Task: estimate the r2SCAN meta-GGA result for a V_Pt[0] center (site 2 of 2) in YRh₂Pt (C2/m) (36-site supercell, all Δμ = 0 relative to the elemental phases).
Answer: E_f 1.93 eV

Q: What does rev-vdW-DF2 give for a Se_Co[0] center in a sheet of CoPtSe₄ (36-site supercell)?
A: The electron work function is 5.54 eV.

Q: What does HSE06 hybrid DFT give for a V_Y[0] center in Y₃IrRhPtZn₃ (P3) (27-site supercell, all Δμ = 0 relative to the elemental phases) (remark: doubtful: it includes the strain energy of another functional's geometry)?
A: The E_f is 3.74 eV.

Q: What does r2SCAN meta-GGA give for a (100)-oriented Ga₅P₃As₂ surface (C2) (thickness t = 13.1 Å)?
A: The electron affinity is 3.75 eV.

Q: What does PBEsol+DMFT give for a Ca_Mg center in MgNi₂O₄ (I4₁/amd) (substituted fraction x = 1/4)?
A: The long-time d-shell moment in the paramagnet (maximum over sites) is 0.988 μ_B and the largest unscreened (instantaneous) d-shell local moment is 1.371 μ_B.

Q: What does SevenNet-l3i5 (machine-learned potential) give for Ga₂Si₂O₇ (C2/m)?
A: The E_form is -2.29 eV atom⁻¹.

Task: estimate the r2SCAN meta-GGA result for a (100)-oriented Si₂CGe surface (Fmm2) (thickness t = 3.5 Å).
Answer: electron affinity 4.53 eV

Q: What does r2SCAN+D3(BJ) give for a F_S center (next to 6 Hf) in HfZrCS (P6̄m2) (substituted fraction x = 1/8)?
A: The mean density of states in a window of roughly ±0.4 eV centred on E_F is 0.270 states/eV per atom.